- Cs$_{2}$SiCl$_{5}$Br in I4mm, keeping the Cs$_{2}$GeCl$_{5}$Br lattice: r2SCAN min. optical phonon freq. at Γ (imag. as negative) 48.41 1/cm, orientationally averaged electronic relative permittivity ε$_{r}$,∞ 2.677, mean long-wavelength refractive index 1.636, birefringence Δn (n$_{e}$ − n$_{o}$) 0.013
- CaMg3H4As4 in P2: TM calculated E$_{g}$ (direct) 0.975 eV
- Pb4CGe3 in P-4m2, +3% biaxial strain in the (001) plane: rev-vdW-DF2 density of states N(E) averaged over approximately E$_{F}$ ± 0.2 eV 0.283 states/eV per atom, strain energy per atom 8.549 meV per atom, direction-averaged in-plane stress σ$_{ip}$ (positive for tension) 1.447 GPa
- PtAg$_{2}$Cu$_{3}$ in P2/m: PBEsol mean atomic volume 14 A^3/atom